Calculated properties

* a free-standing (100) film of 2 cation layers cut from polar orthorhombic (Pca21) HfO2, polar axis c, with 2 × (O replaced by 2 F) on each face per 25 Å² cell: PBEsol on r2SCAN+rVV10 geometries (remark: not checked against measurements) E_surf (mean of both faces, relative to the crystal and free HF and H2O at 0 K) -1.01 J/m^2, ΔE vs. bulk m-phase (P21/c) and free HF and H2O at 0 K -740.1 meV per cation, parent-crystal ΔE vs. bulk monoclinic (P21/c) 60.0 meV per cation, abs. face-to-face vacuum-level offset 0.01 eV
* freestanding rutile-type TiO2 (P42/mnm) nanosheet with (110) faces and a thickness of 4 cation layers, 2 × (NH in place of O) per 38 Å² on each face, 2×1 supercell: r2SCAN on r2SCAN+rVV10 geometries (remark: not checked against measurements) E_surf (mean of both faces, relative to the crystal and free NH3 and H2O at 0 K) 1.50 J/m^2, energy of reaction of the bare film with NH3 to release H2O, per O replaced by NH (exothermic if negative) 1.076 eV
* freestanding (001)-oriented film of θ-phase Al2O3 (C2/m, 6 cation layers thick), indexed on a 11.8 × 2.9 × 5.6 Å cell, 2×1 cell, with 1 × (O added as a peroxide) on each face per 34 Å² cell: one-shot HSE06 on r2SCAN+rVV10 orbitals and geometries (remark: not checked against measurements) E_surf (mean of both faces, relative to the crystal and free O2 at 0 K) 1.77 J/m^2, E − E(bulk R-3c corundum + free O2) at 0 K 359.3 meV per cation, energy of the crystal that it was cut from relative to the bulk α (corundum, R-3c) phase 45.1 meV per cation, surface peroxide formation energy E_f per extra O atom (bare slab reference, O2 reservoir, negative if favorable) -1.246 eV, IE shift vs. bare film (from bulk Ev, avg. of both faces) -0.56 eV
* a free-standing (001) film of 6 cation layers cut from monoclinic (P21/c) Hf0.5Zr0.5O2, Hf and Zr in alternate planes, at +3% biaxial strain, bare: r2SCAN+rVV10 (remark: not checked against measurements) E_surf (mean of both faces, relative to the equally strained crystal) 1.94 J/m^2, energy with respect to strain-free monoclinic bulk (P21/c) 651.9 meV per cation, parent-crystal energy at the film's strain, referenced to the bulk monoclinic P21/c phase at zero strain 81.1 meV per cation, abs. face-to-face vacuum-level offset 0.02 eV
* unsupported 8-cation-layer ZrO2 (112) slab cleaved from the tetragonal P42/nmc phase, indexed with a = 3.6 Å, b = 3.6 Å, c = 5.2 Å, 3 × (O → NH) per 37 Å² on each surface: PBEsol on r2SCAN+rVV10 geometries (remark: not checked against measurements) E_surf (mean of both faces, relative to the crystal and free NH3 and H2O at 0 K) 2.62 J/m^2, ΔE vs. bulk m-phase (P21/c) and free NH3 and H2O at 0 K 835.0 meV per cation, parent-crystal ΔE vs. bulk monoclinic (P21/c) 78.7 meV per cation, energy of reaction of the bare film with NH3 to release H2O, per O replaced by NH (exothermic if negative) 0.793 eV
* CuAl (C2/m), (310) surface, outer planes as cut: Cu/Cu/Al/Cu at depths of 0.0/0.3/0.5/0.8 Å, axes: 12.1 × 4.1 × 6.9 Å: RPBE//rev-vdW-DF2 (remark: not checked against measurements) E_surf (at mid-range chemical potentials) 1.44 J/m^2
* Rh2Si (001) surface (Pnma), outer planes as cut: Rh/Rh/Si/Rh at depths of 0.0/0.8/1.5/1.7 Å, axes: 5.5 × 3.9 × 7.4 Å: rev-vdW-DF2 (remark: not checked against measurements) E_surf (at mid-range chemical potentials) 2.96 J/m^2, E_surf (Si-poor limit) 2.78 J/m^2, E_surf (Si-rich limit) 3.14 J/m^2
* Al2Cu (310) surface (I4/mcm), outer planes as cut: Al/Al/Al/Al at depths of 0.0/0.1/1.3/1.4 Å, axes: 6.0 × 6.0 × 4.9 Å: rev-vdW-DF2 (remark: not checked against measurements) E_surf (at mid-range chemical potentials) 1.26 J/m^2, E_surf (Al-poor limit) 1.28 J/m^2, E_surf (Al-rich limit) 1.24 J/m^2
* ZrSi2 (001) surface (Cmcm), axes: 3.7 × 14.8 × 3.7 Å: r2SCAN+rVV10//rev-vdW-DF2 (remark: not checked against measurements) E_surf 1.75 J/m^2
* free-standing (110) film of 5 cation layers cut from zinc blende (F-43m) AlN, 4.4 x 4.4 x 4.4 Å reference cell for hkl, uncovered surfaces: PBEsol on r2SCAN+rVV10 geometries (remark: not checked against measurements) E_surf (mean of both faces) 2.47 J/m^2, energy difference ΔE relative to the bulk P63mc wurtzite polymorph 873.2 meV per cation, energy of the crystal that it was cut from relative to the bulk wurtzite (P63mc) phase 44.7 meV per cation, abs. face-to-face vacuum-level offset 0.00 eV
* freestanding rutile-type GeO2 (P42/mnm) nanosheet with (100) faces and a thickness of 10 cation layers, adsorbate-free: r2SCAN on r2SCAN+rVV10 geometries (remark: not checked against measurements) E_surf (mean of both faces) 1.19 J/m^2, ΔE vs. bulk rutile (P42/mnm) 188.4 meV per cation, abs. face-to-face vacuum-level offset 0.00 eV
* Ta (Im-3m), (3 2 -1)-oriented surface, non-reconstructed, misoriented from the (110) plane: r2SCAN+rVV10 on rescaled PBEsol geometries (remark: not checked against measurements; run without spin, though a magnetic state lies lower) E_surf 3.10 J/m^2